Simulation summary

Q: What does vdW-DF3-opt2 give for triclinic Ag2BGaSeTe3 (P1, No. 1) (remark: doubtful: it includes the strain energy of another functional's geometry)?
A: The ΔE_mix vs. I-4 Ag2GaBSe4 and I-4 Ag2GaBTe4 is 7.241 meV/atom.